Simulation summary

Q: What does PBEsol give for Cl substituting for O (site 1 of 3) in B-V2O5 (space group C2/c) (5% Cl)?
A: The a-axis length is 12.15 angstrom, the lattice constant b is 4.650 angstrom, the length of lattice vector c is 5.367 angstrom, the average bond length at the dopant site (2 nearest neighbors) is 2.287 angstrom and the ΔV_atom/V_atom is 4.488 %.